one chlorine atom incorporated on the scandium sublattice of Al3Sc at 0.2 Å below the Al/Sc-terminated (111) face, Cl displaced from the lattice site after relaxation / BEEF-vdW on rescaled rev-vdW-DF2 geometries (remark: the same calculation in rev-vdW-DF2 missed its lab check on pure metals) / substitutional formation energy E_f (μ_Cl from gaseous HCl minus 1/2 H2, μ_Sc from bulk solid Sc) 0.82 eV / segregation energy ΔE_seg referenced to a like site 4.9 Å beneath the surface (negative values favour this site) -3.62 eV
single Si dopant replacing a host atom 1.8 Å under the Rh(100) surface / rev-vdW-DF2 (remark: this method missed its lab check on pure metals) / reaction energy ΔE for host + Si(s) → Si-substituted host + Rh(s) -1.40 eV / segregation energy ΔE_seg referenced to a like site 3.7 Å beneath the surface (negative values favour this site) -0.31 eV